PBEsol run on BaSrTi₂O₆ (space group Pmm2, no. 25) finished: volume = 12.4 A^3/atom